Formula  Space group  System  Method  Result
GaAs (gallium arsenide)  -  Pb_Ga  DD-RSH-CAM  shortest Pb–As separation, defect charge +1 2.63 Å; lead displacement from the lattice site in the +1 charge state 0.09 Å; shortest Pb–As separation, defect charge 0 2.69 Å; lead displacement from the lattice site in the 0 charge state 0.06 Å; shortest Pb–As separation, defect charge -1 2.75 Å; lead displacement from the lattice site in the -1 charge state 0.71 Å
CuAu-ordered GaAlAs₂  P4̄m2  Pb_Ga, chemically ordered alloy  DFT-r2SCAN  shortest Pb–As separation, defect charge -1 2.79 Å; lead displacement from the lattice site in the -1 charge state 0.40 Å